With r2SCAN meta-GGA, we obtain for monoclinic ordered Ga2Se2.5S0.5 in Cm (remark: doubtful) a hole mass (harmonic mean over directions) of 0.875 m_e.
Calculations on tetragonal ordered Cd0.25Hg0.25Zn0.5Te in P-4m2 with PBEsol+D3 yield a hole mass (harmonic mean over directions) of 0.146 m_e, a shear modulus (Hill average) of 11.65 GPa, a Young's modulus (Hill average) of 32.78 GPa, an elastic constant C11 of 85.30 GPa and an elastic constant C12 of 38.22 GPa.
Calculations on SrNbF7 in P21/m with r2SCAN meta-GGA yield a hole mass (harmonic mean over directions) of 4.101 m_e and a highest zone-centre vibration of the computed cell of 645.8 cm⁻¹.
Calculations on TlCaRhI6 in P312 with GGA-PBEsol yield a hole mass (harmonic mean over directions) of 0.435 m_e, a shear modulus (Hill average) of 5.05 GPa, a Young's modulus (Hill average) of 13.70 GPa, an elastic constant C11 of 26.52 GPa and an elastic constant C12 of 17.46 GPa.
With rev-vdW-DF2, we obtain for hexagonal BaLiSb in P-6m2 a hole mass (harmonic mean over directions) of 0.151 m_e, a shear modulus (Hill average) of 21.41 GPa, a Young's modulus (Hill average) of 52.01 GPa, an elastic constant C11 of 65.47 GPa and an elastic constant C12 of 16.66 GPa.
With PBEsol+U+D4, we obtain for tetragonal Cu2CaSiS4 in I-42m a hole mass (harmonic mean over directions) of 0.720 m_e, a shear modulus (Hill average) of 15.13 GPa, a Young's modulus (Hill average) of 42.04 GPa, an elastic constant C11 of 118.2 GPa and an elastic constant C12 of 79.62 GPa.
Calculations on tetragonal K2RbLiOI2 in I4mm with rSCAN (remark: doubtful) yield a hole mass (harmonic mean over directions) of 1.796 m_e.
With r2SCAN meta-GGA, we obtain for AgPbBr3 in Pm (remark: doubtful) a hole mass (harmonic mean over directions) of 1.095 m_e.
Calculations on rhombohedral AlScBi2O6 in R3 with SCAN (remark: doubtful) yield a hole mass (harmonic mean over directions) of 2.368 m_e.
Calculations on rhombohedral Zn2ScSbS6 in R3 with r2SCAN+rVV10 yield a hole mass (harmonic mean over directions) of 0.825 m_e.
Calculations on monoclinic PbSn2O6 in Cm with GGA-PBEsol yield a hole mass (harmonic mean over directions) of 2.393 m_e, a shear modulus (Hill average) of 39.44 GPa, a Young's modulus (Hill average) of 105.7 GPa, a highest zone-centre vibration of the computed cell of 702.9 cm⁻¹, an energy of mixing from PbO2 and SnO2 in the C2/m structure of 8.157 meV/atom and a Poisson's ratio (Hill average) of 0.340.
With r2SCAN meta-GGA, we obtain for CaPdO3 in C2/m (remark: doubtful) a hole mass (harmonic mean over directions) of 2.428 m_e.